Calculated properties

PtAg3HgCu3 in Pmmm
functional: r2SCAN
remark: doubtful: the cell and its end members may not have kept one structure
ΔE$_{mix}$ vs. Pmmm PtHg$_4$Cu$_3$ and Pmmm PtAg$_4$Cu$_3$: -12.32 meV per atom